Computed values

Within r2SCAN, Hf₃Co₂In₃ in P-62m, #189 is found to have an enthalpy of formation of -0.34 eV/atom.

MgNiGe₂O₆ in R3, #146 was studied in HSE06, where its enthalpy of formation equals -1.92 eV/atom.

Within HSE06+D3, Lu₂TeS₂ in Immm, #71 is found to have an enthalpy of formation of -2.03 eV/atom.

Within r2SCAN, VO in Pmmn is found to have an enthalpy of formation of -2.25 eV/atom. When VO (Fm-3m) is measured, the formation enthalpy is -100 kcal/mol (298 K).

Within r2SCAN+D4, Bi₂Sb₂Se₃ in R-3m, #166 is found to have an enthalpy of formation of -0.18 eV/atom.

Within r2SCAN, Zr₆N in P-31m, #162 is found to have an enthalpy of formation of -0.58 eV/atom.

Within r2SCANh, Dy₁₂Ge₅S₂₈ in P1, #1 is found to have an enthalpy of formation of -1.76 eV/atom.

Within rev-vdW-DF2, MgSb₂Te₄ in R-3m, #166 is found to have an enthalpy of formation of -0.32 eV/atom.

Within r2SCAN, Ca₂AlO₃Br in P4/nmm, #129 is found to have an enthalpy of formation of -3.09 eV/atom.

NaSiS₂ in P2/m, #10 was studied in r2SCAN+rVV10, where its enthalpy of formation equals -1.00 eV/atom.

Within r2SCAN, TiSnSi in C2/c, #15 is found to have an enthalpy of formation of -0.18 eV/atom.

Within r2SCAN+rVV10, Sr₂AuBi in Fm-3m, #225 is found to have an enthalpy of formation of -0.97 eV/atom.